DFT results

| crystal | case | functional | remark | transition level (-/+) below E$_{c}$ [eV] | thermodynamic transition level ε(+1/-1) measured downwards from the CBM, after any downhill hop in each charge state [eV] |
|---|---|---|---|---|---|
| an O vacancy holding one H in amorphous InGaZnO4 of low density (5.24 g/cm³) | mean over 4 sites with 1 In + 1 Ga + 1 Zn around the site | DFT-HSE06 | a learned potential made the glass; not checked against measurements; the RPA puts such levels lower in energy; some of its traps are shallow in r2SCAN, and may ionise in a larger cell | -0.24 | -0.48 |